Calculated properties

* Hf5S8Se2 (C2/m): r²SCAN+rVV10 (remark: doubtful) me* 0.60 m0
* Ba4SbBr5 (No. 12): r2SCAN me* 0.77 m0
* K2HOCl (No. 11): WC me* 0.47 m0
* GeSe (No. 166), sheet, 1 monolayer: LDA me* 0.29 m0
* Y2CI2 (No. 166): vdW-DF2 me* 0.49 m0
* Cr3CoTe4Br4 (P1): rVV10 (remark: doubtful) me* 0.67 m0
* CrSeI (No. 11): r²SCAN+SOC (remark: doubtful) me* 1.54 m0
* Ag3ScAl2O6 (No. 12): r²SCAN+rVV10 me* 0.52 m0
* MgHgZnTe3 (Cm): BEEF-vdW me* 0.08 m0
* AgGaP2Se4S2 (No. 5): r²SCAN+D3(BJ) me* 0.26 m0
* CaO3 (No. 41): PBEsol+D3(BJ) me* 1.39 m0
* TiMnPtAl (No. 216): r2SCAN me* 0.94 m0
* CdZn4SeTe4 (No. 44): rev-vdW-DF2 me* 0.07 m0
* Be3HgTe4 (No. 215): r²SCAN+rVV10 me* 0.16 m0
* Mg3Lu2ScN3O3 (No. 12): HISS me* 0.30 m0
* NaTaN2 (No. 122): vdW-DF3-opt1 me* 0.72 m0